DFT results

We ran r2SCAN on an O atom (bonded to 2 In and 1 Ga; 2.86 Å from the defect) at an O vacancy holding one H (charge +1; as H on metal; the missing O was bonded to 2 Ga and 1 Zn; nearest metals Ga at 1.8 Å, Zn at 2.0 Å, Ga at 2.8 Å, In at 2.9 Å and In at 3.4 Å) in glassy InGaZnO4 (remark: not checked against measurements; a learned potential made the glass; includes a lasting rearrangement of the glass; without the cell's charged background, about 0.2 eV higher per unit of positive charge; with the core hole its sign may differ) and found that its initial-state O 1s binding-energy shift (relative to its element's mean in the defect-free film) is -0.41 eV and its initial-state O 1s binding-energy shift (relative to the same atom without the defect) is 0.09 eV.